Calculated properties

crystal	space group	case	theory	remark	result
NbW2Al6	C222	-	WC	-	average DOS within approximately ±0.2 eV of the Fermi level 0.779 states/eV per atom
AuHgPbP2	Cm	-	GGA-PBE	-	average DOS within approximately ±0.2 eV of the Fermi level 0.328 states/eV per atom
Ca2FeNbO6	P4/mmm	-	WC	-	average DOS within approximately ±0.2 eV of the Fermi level 0.278 states/eV per atom; spin polarisation in the vicinity of the Fermi level -38.39 %; highest spin moment of any atom 2.991 μB
HfTiNb2N4	Pmm2	+1.5% biaxial strain in the (001) plane, other dimensions held	GGA-PBEsol	-	average DOS within approximately ±0.2 eV of the Fermi level 0.440 states/eV per atom; elastic strain energy 10.04 meV/atom; average in-plane stress (tensile positive) 10.22 GPa
RuNbSe4	P-6m2	-	LDA	-	average DOS within approximately ±0.2 eV of the Fermi level 0.802 states/eV per atom
CoNiSi2	Pmn21	-	BLYP	-	average DOS within approximately ±0.2 eV of the Fermi level 0.357 states/eV per atom
MnCdO2	P4/mmm	-	RPBE	not the ground state	average DOS within approximately ±0.2 eV of the Fermi level 0.107 states/eV per atom; spin polarisation in the vicinity of the Fermi level 86.24 %; highest spin moment of any atom 4.403 μB
ZrAg2	I4/mmm	-	GGA-PBE	-	average DOS within approximately ±0.2 eV of the Fermi level 0.563 states/eV per atom; mean Fermi velocity ⟨v_F⟩ 2.257 10⁵ m/s
Zr3WRu2Si3	Amm2	-	PW91	-	average DOS within approximately ±0.2 eV of the Fermi level 0.392 states/eV per atom
hcp silver	P63/mmc	(11-20) plane strained biaxially by +0.75%	SCC-DFTB (tight binding)	-	average DOS within approximately ±0.2 eV of the Fermi level 0.354 states/eV per atom; mean Fermi velocity ⟨v_F⟩ 11.18 10⁵ m/s; elastic strain energy 0.796 meV/atom; average in-plane stress (tensile positive) 0.647 GPa
Ag3In3Bi2	Pm	(001) plane strained biaxially by -1%	r²SCAN	-	average DOS within approximately ±0.2 eV of the Fermi level 0.367 states/eV per atom; elastic strain energy 0.461 meV/atom; average in-plane stress (tensile positive) -0.304 GPa
CuSnO2	-	sheet	GGA-PBE	doubtful	average DOS within approximately ±0.2 eV of the Fermi level 0.268 states/eV per atom